Computed values

compound	method	electron barrier from the first layer into the second [eV]	hole barrier from the first layer into the second [eV]	calculated first layer's gap [eV]	calculated second layer's gap [eV]
ZnTe/MgSe1−xTex (x = 0.5625) heterostructure on a (110) ZnTe substrate	HSE06 + spin-orbit coupling	-0.0297	0.890	1.99	2.85
InxAl1−xP (x = 0.625)/GaAs heterostructure on a (001) GaAs substrate	HSE06 + spin-orbit coupling	-0.282	-0.599	2.19	1.30